single P atom adsorbed on a suspended 2H-WS2 monolayer by rev-vdW-DF2 (remark: the same atoms are lower as another defect; not checked against measurements) → binding energy of the free neutral atom to the sheet (positive if bound) 0.73 eV
beta-carborundum, substitutional hydrogen impurity at the carbon site (H_C), defect charge +1, off-center H resembling an interstitial next to a vacancy, scattering by free carriers excluded, 1e20 defects per cm³ by HSE06 (partly with r2SCAN force constants) + T-matrix and Boltzmann transport (remark: the same calculation in r2SCAN missed its lab check on dopants that give free carriers; the defect's scattering is probably a little low; may not be converged in the phonon mesh; from a small supercell, whose images affect the defect strongly) → lattice thermal conductivity (T = 300 K, boundary mean free path Λb = 20 nm) 28.9 W/mK, lattice thermal conductivity (T = 300 K, boundary mean free path Λb = 100 nm) 57.9 W/mK, lattice thermal conductivity (T = 300 K, boundary mean free path Λb = 1000 nm) 87.1 W/mK
amorphous Si3N4 film surface with NH2 and NH site densities of 4.3 and 4.3 nm⁻², respectively, reaction [C2H2O2]H* + RuO4 → [C2H2O2]ORuO2(OH)* at a full inhibitor layer of acetic acid (bound by AcOH + NH2* → C2H3O2* + NH3; 4.3 per nm²), less one molecule per cell,, lateral cell area: 1.16 nm² by rev-vdW-DF2//r2SCAN+rVV10 (remark: not checked against measurements; its edge-sharing tetrahedra may be unusually reactive; one patch of a glass that a learned potential made; the slab has a lower form) → transition-state level, with the zero of energy at the separated reactants 0.77 eV, ETS − EIS, with the adsorbed state as initial state (IS) 1.33 eV, energy of the adsorbed products relative to the separated reactants -0.64 eV
atomic Cl adsorbed on Si-terminated CoSi2(111) precovered with 2.7 Co per nm², 1.12 nm² cell by optB88-vdW//rev-vdW-DF2 (remark: the same calculation in rev-vdW-DF2 missed its lab check on clean surfaces) → energy of adsorption (negative = exothermic) -3.31 eV, adsorption energy penalty vs. the clean surface (positive = weaker binding) -0.15 eV
host Ga-O bond close to the interface of an amorphous HfO2 film on amorphous InGa3Zn2O8, 1.6 Å into the amorphous InGa3Zn2O8 from interface 2, total charge 0, reaction: among the atoms of Ga-O + H2, a step that breaks Ga-O, In-O, In-O, Hf-O, Hf-H and H-H and forms In-H, O-Hf and O-H by RPBE (remark: one path at one site in one model; a more direct path may be much lower; the products have a lower arrangement; not checked against measurements) → reverse barrier 0.12 eV
anatase TiO2 co-doped with 4 Mg and 8 Ta on Ti sites per 12 formula units, lowest in energy of the arrangements tried, relaxed to σij = 0, P-1 space group, ideal anatase frame with a ≤ b, one domain, fixed-strain response at 0 K by r2SCAN+rVV10 with PBEsol's Born charges and ε∞ (remark: this method missed its lab check) → mean static relative permittivity 18.6, total (electronic + ionic) dielectric constant along a 20.3, total (electronic + ionic) dielectric constant along b 23.0, static dielectric tensor component εcc 12.4
gas-phase ion-pair dissociation e⁻ + WO(NH2)2 → W(NH2)2⁺ + O⁻ + e⁻ by r2SCAN-D4//ωB97X-D3(BJ) (remark: not checked against measurements) → thermochemical threshold at 0 K 12.99 eV
aminated monoclinic HfO2(001) with bridging NH2 and OH densities of 3.8 and 3.8 nm⁻², etch step *Hf + *NH2 + HCl(g) + H2O(g) → *Hf-Cl + H2O(g) + NH3(g) (HCl turning NH2 into NH3, with H2O as the proton's relay), lateral cell area of 1.06 nm² by r2SCAN+rVV10 (remark: not checked against measurements; a barrierless path may exist; a lower path may exist; the barrier may be largely the molecule's release from another site; the surface is metastable, as it has a lower form) → forward activation barrier starting from the adsorbed reactant 0.43 eV, relative energy of the transition state, with the separated reactants as zero -0.77 eV, reverse barrier from the adsorbed products 1.08 eV
gas-phase dissociation c-Si6H12 → H11Si6 (SMILES [SiH]1[SiH2][SiH2][SiH2][SiH2][SiH2]1) + H, parent molecule: cyclohexasilane by r2SCAN-D4//ωB97X-D3(BJ) (remark: not checked against measurements) → bond dissociation energy at 0 K 3.42 eV
gas-phase abstraction Ru(chd)(CO)3 + CH3 → Ru(cyclo[CH2CHCHCHCHCH])(CO)3 + CH4, chd: 1,3-cyclohexadiene by ωB97M-V//ωB97X-D3(BJ) → κ_Eck at 100 °C for the highest-lying TS 5.1, κ_Eck at 200 °C for the highest-lying TS 2.6, κ_Eck at 300 °C for the highest-lying TS 1.9, κ_Eck at 400 °C for the highest-lying TS 1.6
gaseous RhCp(PMe3), name: (cyclopentadienyl)(trimethylphosphine)rhodium by B2GP-PLYP-D3(BJ)//ωB97X-D3(BJ) (remark: not checked against measurements; a ground state's spin is unsure) → vertical ionization potential 5.92 eV, AIE 5.55 eV, E(neutral) − E(anion) with both at the neutral equilibrium geometry 0.74 eV, EA_adiab 1.04 eV
[Ti(C6H6NO6)(OH)(H2O)] (solvent: water), distorted octahedral, singlet, ligand bound by 1 amine N and 3 carboxyl O; ligand, in any protonation state: nitrilotriacetate by ωB97M-V/SMD//B3LYP-D4 with no outer waters → Ti IAO atomic charge 1.50 e, intrinsic atomic orbital charge on the nitrilotriacetate ligand -1.46 e, net charge of the coordinated OH group in the intrinsic atomic orbital basis -0.24 e, sum of IAO atomic charges over the coordinated water molecule 0.21 e, partial charge on the most positive H atom from intrinsic atomic orbital analysis 0.450 e
clean W(110) surface, Mo(C6H6)2 adsorbed on a full inhibitor layer of butanethiol (bound by BuSH → C4H9* + S* + ½ H2; 2.7 per nm²), less one molecule per cell,, lateral cell area: 1.48 nm² by rev-vdW-DF2//r2SCAN+rVV10 (remark: not checked against measurements; a structure isn't fully relaxed; the inhibitors move aside, over an unknown barrier) → molecular ΔE_ads (negative for binding) -2.42 eV
anation of [Y(H2O)8]³⁺ by NO3⁻ in aqueous medium to yield [Y(NO3)(H2O)7]²⁺ and H2O, ligand, in any protonation state: nitrate by DLPNO-CCSD(T)/CBS//B3LYP-D4 plus ωB97M-V/SMD solvation with no outer waters (remark: the same calculation in ωB97M-V/SMD missed its lab check; the method's mean absolute error on like measurements is 9.5 log units) → log stability constant (log₁₀ K) at 25 °C 3.1
amorphous InGaZnO4 with a low mass density of 5.53 g cm⁻³, O atom (bonded to 2 In, 1 Ga and 1 Zn; 3.13 Å from the defect) at an O vacancy holding one H (charge +1; as H on metal; the missing O was bonded to 2 In and 1 Zn; nearest metals In at 1.9 Å, In at 2.0 Å, In at 3.2 Å, Zn at 3.4 Å and In at 3.4 Å) by r²SCAN (remark: not checked against measurements; a learned potential made the glass; includes a lasting rearrangement of the glass; without the cell's charged background, about 0.2 eV higher per unit of positive charge; with the core hole its sign may differ) → initial-state O 1s core-level binding energy shift relative to the O average in the defect-free film 0.32 eV, O 1s binding energy shift without final-state effects, relative to the same atom in the absence of the defect -0.32 eV
K atom dissolved interstitially in amorphous Ta2O5, charge state q = +1, lowest-energy site per supercell, averaged over supercells by r²SCAN (remark: a learned potential made the glass) → Bader partial charge of potassium 0.87 e, net magnetic moment (spin) 0 μ_B
bcc columbium, r2SCAN-optimized geometry by PBEsol + Boltzmann transport with a constant mean free path (remark: not checked against measurements) → three-axis average of the transverse orbital MR at a field-mean free path product of 100 T nm 0.19 %, three-axis average of the transverse orbital MR at a field-mean free path product of 1000 T nm 9.3 %, longitudinal orbital MR (three-axis average, field × mean free path = 100 T nm) 0.089 %, longitudinal orbital MR (three-axis average, field × mean free path = 1000 T nm) 3.1 %
cleavage of the GeHF2–F bond in gas-phase GeHF3 by B2GP-PLYP-D3(BJ)//ωB97X-D3(BJ) (remark: not checked against measurements) → bond dissociation energy at 0 K 5.47 eV
breaking of the Ge-O bond in a cluster model of GeO2, GeCl3-OGeH3, by aqueous H2O2 along a pathway that preserves the latter's O-O bond, 3 additional explicit H₂O, etchant at 1 mol L⁻¹, associative reaction path by ωB97M-V/SMD//B3LYP-D4 (remark: this method missed its lab check) → Gibbs energy ΔG of the post-reactive complex relative to the reactants at infinite separation (25 °C) 39.6 kJ mol⁻¹
O_Ir defect 0.3 Å beneath the Al/Ir-terminated (110) surface of IrAl, O shifts off the site during geometry optimization by RPBE on rescaled rev-vdW-DF2 geometries (remark: the same calculation in rev-vdW-DF2 missed its lab check on pure metals; metastable, as the impurity lies lower away from the site) → substitution energy ΔE_sub (O reservoir: H2O gas minus H2, Ir reservoir: solid Ir) 1.60 eV, segregation energy relative to the equivalent site 4.4 Å below the surface (negative if this site is favored) -1.18 eV
dissociation of SiI2OC(CH3)(CHC(CH3)(O))* into SiIOC(CH3)(CHC(CH3)(O))* and I* on Ru/Si-terminated RuSi(110) (CsCl structure) by RPBE//rev-vdW-DF2 (remark: not checked against measurements) → ΔE of reaction with adsorbates at infinite separation -0.11 eV
amorphous SiO2 with 4.1 OH per 100 Å² of surface, dichlorobis(cyclopentadienyl)hafnium adsorbed on a full inhibitor layer of acetic acid (bound by AcOH + OH* → C2H3O2* + H2O; 3.4 per nm²), in-plane cell area 1.45 nm², pressure of the gas 10 Pa by transition-state theory on ωB97M-V//r2SCAN+rVV10 (remark: not checked against measurements; one patch of a glass that a learned potential made; the slab has a lower form; with estimated vibrations) → base-10 logarithm of the equilibrium fractional coverage of the intact adsorbate at 250 °C, without reactions -4.5
reaction Ru(EtCp)2* + O* → Ru(cyclo[C(CH2CH2)CHCHCHCH])(EtCp)* + OH* on Ru(10-11) by rev-vdW-DF2 → breaking C-H bond distance at the TS 1.45 Å, length of the forming H-O bond in the transition state 1.22 Å, imaginary frequency of the transition state (magnitude, rigid slab) 1432 cm⁻¹, q_Bader(ads) at the TS -0.96 e, ΔZPE‡ (forward) -0.17 eV
gaseous Os(OH)3, name: trihydroxoosmium by PBE0-D3(BJ)//ωB97X-D3(BJ) → relative electronic energy of the quartet state (doublet = 0) 0.42 eV